Computed values

[r²SCAN] half-Heusler TiFeSb, (210) surface plane: work function = 3.9 eV
[HSE06] SrSiF₆ (strontium hexafluorosilicate) (R-3m, No. 166): computed band gap = 10.1 eV
[r²SCAN] Nd3Th8 (R-3m): energy of formation = 0.0 eV per atom
[r²SCAN] Ta₄MoC₄ (I4/m, No. 87): energy of formation = -0.6 eV per atom
[r2SCAN+rVV10] BiInO₂ (R-3m, No. 166), (01-18) surface plane: work function = 3.9 eV
[PBEsol] Ti₂NbSi (P4₂/n, No. 86), (101) surface plane: surface energy = 2.3 J/m²
[r²SCAN] RbNiH₃ (P6₃/mmc, No. 194): largest atomic moment = 0.81 μB, magnetisation = 0.00 T, lead of parallel spins over the best other order = -101 meV per magnetic atom
[a fit to the RPA's screening (on r2SCAN's bands)] GaSe2 (P21/c): inverse range of the screening = 1.16 Å⁻¹